## rhombohedral FeCo₄ [R3̄m, rhombohedral], (0001) slab, 4.0 Å slab
PBEsol+SOC results
total magnetic moment per atom: 1.98 μB per atom

## hexagonal MnAu₃ [P6₃/mmc, hexagonal], (0001) slab, 4.7 Å slab
DFT-PBEsol results
remark: not the ground state
total magnetic moment per atom: 1.13 μB per atom

## tetragonal MnFe₇ [I4/mmm, tetragonal]
DFT-PBEsol results
total magnetic moment per atom: 1.95 μB per atom

## orthorhombic MgTbNi [Cmcm, orthorhombic]
optPBE-vdW results
total magnetic moment per atom: 2.00 μB per atom

## cubic MnCo [Pm3̄m, cubic]
DFT-PBEsol results
total magnetic moment per atom: 2.00 μB per atom

## tetragonal Co₂Cu₂Al [I4/mmm, tetragonal], (001) slab, 14.2 Å slab
DFT-PBEsol results
total magnetic moment per atom: 0.27 μB per atom

## monoclinic FeBi₂HfO₆ [P2₁/c, monoclinic]
DFT-r2SCAN results
total magnetic moment per atom: 0.40 μB per atom

## tetragonal Ba₂SrFeO₆ [I4/m, tetragonal]
MS-PBEl results
total magnetic moment per atom: 0.40 μB per atom

## monoclinic FeIr₄Rh₃ [C2/m, monoclinic], (010) slab, 6.7 Å slab
DFT-r2SCAN results
remark: doubtful
total magnetic moment per atom: 0.34 μB per atom

## orthorhombic KRbMnF₅ [Pmmm, orthorhombic]
DFT-HSE06 results
total magnetic moment per atom: 0.50 μB per atom

## orthorhombic ZnVO₃ [Pnma, orthorhombic], (100) slab, 10.2 Å slab
DFT-PBEsol results
total magnetic moment per atom: 0.20 μB per atom

## Fe3Pd2Pt2Ni2 [Cm]
optB88-vdW results
total magnetic moment per atom: 1.28 μB per atom

## orthorhombic Ca₂VO₄ [Pbam, orthorhombic], (010) slab, 4.6 Å slab
r²SCAN+D3(BJ)-ATM results
total magnetic moment per atom: 0.14 μB per atom

## tetragonal DyTi₂In₄ [I4/mmm, tetragonal]
DFT-PBEsol results
total magnetic moment per atom: 0.66 μB per atom

## Ir₂MnTe₆, (010) slab, ca. 8 Å thick, in the ordered crystal's own setting
BEEF-vdW results
total magnetic moment per atom: 0.28 μB per atom

## cubic NpTe [Fm3̄m, cubic], (110) slab, 10.8 Å slab
DFT-PBEsol results
remark: doubtful
total magnetic moment per atom: 2.30 μB per atom

## tetragonal CaMnIrGe₂ [I4̄m2, tetragonal], (100) slab, 6.0 Å slab
DFT (LDA) results
total magnetic moment per atom: 0.65 μB per atom

## FeCuO [P4/nmm]
DFT (LDA) results
remark: not the ground state
total magnetic moment per atom: 1.09 μB per atom

## Fe3Si4 [C2/m], (010) surface, 7.2 Å film
MS1 results
total magnetic moment per atom: 0.83 μB per atom

## tetragonal YMn₂B₂ [I4/mmm, tetragonal]
DFT (LDA) results
total magnetic moment per atom: 0.30 μB per atom

## hexagonal MnCuGa [P6̄m2, hexagonal], (112̄0) slab, 6.1 Å slab
HSEsol results
total magnetic moment per atom: 1.37 μB per atom

## monoclinic Co₃In₂O₈ [C2/m, monoclinic], (110) slab, 14.8 Å slab
DFT-PBEsol results
total magnetic moment per atom: 0.18 μB per atom

## Fe3Co2 [P4/mmm], (110) surface, 5.9 Å film
DFT-HSE06 results
total magnetic moment per atom: 2.59 μB per atom

## O3-CoO₂, ultrathin sheet, 2-layer-thick film
r²SCAN+D3(BJ) results
total magnetic moment per atom: 0.33 μB per atom

## orthorhombic NbMoIr₃Co₃ [Amm2, orthorhombic]
SOGGA results
total magnetic moment per atom: 0.15 μB per atom

## cubic CsRbMnI₆ [F4̄3m, cubic]
PBEsol+U+SOC results
total magnetic moment per atom: 0.39 μB per atom

## KIrF₆, (112̄0) slab, ca. 8 Å thick, in the ordered crystal's own setting
DFT (LDA) results
total magnetic moment per atom: 0.25 μB per atom

## MoMn2Ga [Fm-3m], (110) surface, 8.2 Å film
BEEF-vdW results
remark: doubtful
total magnetic moment per atom: 1.30 μB per atom

## monoclinic Mn₂Co₄AlSn [C2/m, monoclinic]
DFT (LDA) results
total magnetic moment per atom: 1.13 μB per atom

## LaCoNiAs₂, (100) slab, about 8 Å thick, with praseodymium in place of the outermost lanthanum
DFT-PBEsol results
total magnetic moment per atom: 0.31 μB per atom

## monoclinic Hf₂MoTi₂S₅Se₅ [Cm, monoclinic]
BEEF-vdW results
total magnetic moment per atom: 0.11 μB per atom

## tetragonal GdZnAsO [P4/nmm, tetragonal]
DFT-HSE06 results
total magnetic moment per atom: 1.75 μB per atom